DFT results

Q: What does DFT-PBEsol give for CaZrGeO5 (space group C2/c) (+1.6% biaxial strain in the (001) plane, other dimensions held)?
A: The static relative permittivity is 26.4.

Task: estimate the DFT-PBEsol result for Na2RbSbSeS3 (space group Cm) (constrained to the CsNa2SbSeS3 lattice).
Answer: static relative permittivity 8.5

Q: What does PBEsol+D3(BJ)-ATM give for CdBeO2 (space group Pmn21)?
A: The static relative permittivity is 12.3.

Task: estimate the DFT-PBEsol result for NaBa2AgBr6 (space group R3).
Answer: static relative permittivity 7.6

Q: What does DFT (r2SCAN) give for AcBr2I (space group Cmcm) (uniaxial strain ∥ [010]: +3%)?
A: The static relative permittivity is 9.6.

Task: estimate the DFT (r2SCAN) result for ordered Mg0.5Cd0.5S (space group Pm).
Answer: static relative permittivity 6.9

Task: estimate the DFT (r2SCAN) result for ZnLiNaGeSe4 (space group Pc).
Answer: static relative permittivity 8.0

Task: estimate the r²SCAN+D3(BJ)-ATM result for ordered Ga0.5Al0.5P (space group Pmm2).
Answer: static relative permittivity 10.3

Q: What does DFT-PBEsol give for Cu2RbCs3P2 (space group Pm) (remark: doubtful)?
A: The static relative permittivity is 13.9.

Q: What does r²SCAN+D3(BJ) give for InKSe2 (space group P-3m1) (constrained to the KScSe2 lattice)?
A: The static relative permittivity is 12.1.

Task: estimate the DFT-PBEsol result for ordered GaP0.2As0.8 (space group I-4) (remark: doubtful).
Answer: static relative permittivity 15.2

In experiments on unstrained ZrBaO3 (Pm-3m), the static permittivity is 40 (ceramic, at 7 GHz).
Q: What does SG4 give for cubic ZrBaO3 (space group Pm-3m) (strained +4.5% in shear between [110] and [001])?
A: The static relative permittivity is 75.6.

Task: estimate the DFT-PBEsol result for Li2ThSr2Se5 (space group C2/m) (constrained to the Sr2ThLi2S5 lattice) (remark: doubtful).
Answer: static relative permittivity 16.0

In experiments on unstrained NbBiO4 (phase not stated), the static permittivity is 41.5 (ceramic, at 4.8 GHz).
Q: What does DFT-PBEsol give for NbBiO4 (space group Cmc21) ((001) plane strained biaxially by -1%)?
A: The static relative permittivity is 102.3.

Task: estimate the DFT (r2SCAN) result for CdSnGeZnO4 (space group Pm) (strained +3% in shear between [010] and [001]).
Answer: static relative permittivity 16.7

Task: estimate the r²SCAN+D4 result for AuAgSr2O4 (space group C2/m) (remark: doubtful).
Answer: static relative permittivity 16.1

Q: What does DFT (r2SCAN) give for K2CsAsO4 (space group I-42m)?
A: The static relative permittivity is 10.6.

Task: estimate the DFT-PBEsol result for Be2CdS2Se (space group C222).
Answer: static relative permittivity 16.8

Task: estimate the DFT-PBEsol result for ZnBaO2 (space group P3121).
Answer: static relative permittivity 14.6

Task: estimate the DFT (r2SCAN) result for Na2TeBr4I2 (space group C2/m).
Answer: static relative permittivity 9.8

Q: What does DFT-PBEsol give for Cu2CaSiS4 (space group I-42m) (ε = +1.6% along [100], all other strain components zero)?
A: The static relative permittivity is 10.9.

Q: What does DFT (r2SCAN) give for AgCu2ScY2O6 (space group C2)?
A: The static relative permittivity is 11.5.

Q: What does DFT (r2SCAN) give for Ge2N2O (space group Cmc21) (uniaxial strain ∥ [010]: +2%)?
A: The static relative permittivity is 7.1.

Task: estimate the DFT (r2SCAN) result for BiCu2KCl6 (space group R-3).
Answer: static relative permittivity 9.0

Task: estimate the DFT-PBEsol result for AlNaS2 (space group R-3m).
Answer: static relative permittivity 11.6

Task: estimate the DFT-PBEsol result for Al2CuLiSe4 (space group I-42m).
Answer: static relative permittivity 8.7

Task: estimate the DFT (r2SCAN) result for VBi2SbO8 (space group I-4) (at 5 GPa).
Answer: static relative permittivity 36.8

Task: estimate the DFT-PBEsol result for LaZnPO (space group R-3m) (remark: doubtful).
Answer: static relative permittivity 20.1

Task: estimate the DFT-PBEsol result for TiSi4C5 (space group I-4m2) (remark: doubtful).
Answer: static relative permittivity 13.8

Q: What does DFT (r2SCAN) give for Cu2SrSiS4 (space group I-42m)?
A: The static relative permittivity is 10.1.

Q: What does r²SCAN+D4 give for BeTe (space group P42/mnm) (ε = +2% along [110], all other strain components zero)?
A: The static relative permittivity is 7.9.

Q: What does DFT-PBEsol give for Zn2Mg2S3Te (space group Amm2) (uniaxial strain ∥ [010]: -3.6%) (remark: doubtful)?
A: The static relative permittivity is 8.7.